First-principles data

With GGA-PBEsol, we obtain for the Σ37 (743)[-111] symmetric tilt grain boundary in fcc Rh (remark: not checked against measurements) a work of separation, W_sep of 4.23 J/m^2.

With RPBE, we obtain for the hcp Ru(0001)/3.5 B atoms per nm²/hcp Ru(0001) junction (listed from the bottom up, close-packed rows parallel) (remark: the same calculation in r2SCAN missed its lab check; an idealized interface) a minimum work of separation of 4.49 J/m^2.

With GGA-PBEsol, we obtain for the Σ37 (743)[-111] symmetric tilt grain boundary in fcc Al (remark: not checked against measurements) a work of separation, W_sep of 1.72 J/m^2.

With r²SCAN, we obtain for the Σ67(337)[1-10] symmetric tilt grain boundary of fcc Ag (remark: not checked against measurements; a lower structure may exist; the work of separation may be too high; may not be converged; may depend on the cell's size) a work of separation, W_sep of 1.74 J/m^2.

With RPBE, we obtain for Σ3 (112)[1-10] STGB in fcc Cu (remark: not checked against measurements) a work of separation, W_sep of 2.06 J/m^2.

Calculations on the Σ5 (430)/(100)[001] asymmetric tilt grain boundary in rock-salt TiN with r²SCAN (remark: not checked against measurements) yield a work of separation, W_sep of 2.13 J/m^2.

Calculations on the Σ = 3 asymmetrical [1-10] tilt boundary (441)/(225) in b.c.c. molybdenum with RPBE (remark: not checked against measurements) yield a work of separation, W_sep of 4.12 J/m^2.

With GGA-PBEsol, we obtain for the Σ5 (430)/(100)[001] asymmetric tilt grain boundary in fcc Ir (remark: not checked against measurements) a work of separation, W_sep of 4.83 J/m^2.

With GGA-PBEsol, we obtain for (11-22)[1-100] symmetric tilt grain boundary in hcp Hf (remark: not checked against measurements; the boundary is a wide layer) a work of separation, W_sep of 3.91 J/m^2.

Calculations on the (201) twin boundary in monoclinic HfO2 with HSE (remark: not checked against measurements; the cut leaves faces that lie above the crystal's plain ones) yield a work of separation, W_sep of 2.47 J/m^2.

With GGA-PBEsol, we obtain for the Σ53 (6-41)[11-2] symmetric tilt grain boundary in CsCl-type RhAl (remark: not checked against measurements) a work of separation, W_sep of 3.01 J/m^2.

Calculations on the (113) twin in C54 TiSi2 (with a the shortest axis and c the longest) with RPBE (remark: not checked against measurements) yield a work of separation, W_sep of 2.44 J/m^2.

Calculations on the Σ3 (112)[1-10] symmetric tilt grain boundary in rock-salt ZrN with GGA-PBEsol (remark: not checked against measurements) yield a work of separation, W_sep of 3.00 J/m^2.

Calculations on (11-24)[1-100] symmetric tilt grain boundary in hcp Re with r²SCAN (remark: not checked against measurements) yield a work of separation, W_sep of 5.62 J/m^2.

Calculations on the Σ41 (443)[1-10] symmetric tilt grain boundary in bcc W with r²SCAN (remark: not checked against measurements) yield a work of separation, W_sep of 5.00 J/m^2.

Calculations on the Σ3 (112)[1-10] symmetric tilt grain boundary in rock-salt MgO with GGA-PBEsol (remark: not checked against measurements) yield a work of separation, W_sep of 3.06 J/m^2.